| Crystal | Symmetry | Functional | Remark | Atomic volume [Å^3/atom] |
|---|---|---|---|---|
| YSc5Ga6O18 | P3 | MACE-MPA-0 (machine-learned potential) | - | 11.5 |
| TaBa2RbO5 | Immm, #71 | r²SCAN | - | 17.8 |
| Ga5Zn2Ag4 | C2/m, #12 | MACE-MPA-0 (machine-learned potential) | - | 17.4 |
| Fe6Mn3Si2Ge | Immm, #71 | HSEsol | doubtful: the cell isn't fully relaxed | 12.6 |